First-principles data

## diffusion of Ti along the Σ3 (112) symmetric tilt grain boundary with a [1-10] tilt axis in bcc W
DFT (PBEsol) results
remark: the same calculation in r2SCAN missed its lab check
segregation energy from its most stable site in bulk W (negative if bound): 0.14 eV